Calculated properties

- NaTaN2 (space group R-3m, No. 166), P = 5 GPa: DFT-PBEsol wavenumber of the lowest-lying optical phonon at the Brillouin zone centre (negative if imaginary) 98.82 cm⁻¹
- Mg4ZnCdSe6 (space group C2/m, No. 12): DFT-HSE06 (remark: doubtful) CBM effective mass 0.26 m0
- CsTlCu2Br3Cl (space group P1, No. 1), +1.2% (001) biaxial strain: DFT (LDA) calculated Eg (direct) 2.512 eV
- Sr2NCl (strontium nitride chloride) (space group R-3m, No. 166), lattice parameters set to Ba2NCl values: LAK calculated Eg (direct) 2.008 eV
- Sc2ZrAl6 (space group P6/mmm, No. 191): PET-OMat-S (machine-learned potential) G_Hill 63.74 GPa, E_VRH 155.1 GPa, elastic stiffness c11 176.0 GPa, elastic stiffness c12 56.94 GPa, elastic stiffness c13 51.42 GPa, elastic stiffness c33 151.4 GPa
- TiAl3N4 (space group Pm-3m): DFT (LDA) DOS within ~0.4 eV of EF 0.162 states/eV per atom, excess enthalpy over a mechanical mixture of Fm-3m AlN and Fm-3m TiN 150.8 meV/atom
- In2GaBP4 (space group Pmm2, No. 25): PET-OMAD-S (machine-learned potential) average κL at 300 K 18.13 W m-1 K-1, average lattice thermal conductivity of the isotopically pure crystal at 300 K 18.37 W m-1 K-1
- TiSi4C5 (space group I-4m2, No. 119): DFT-r2SCAN (remark: doubtful) hole effective mass (harmonic mean over directions) 0.603 m0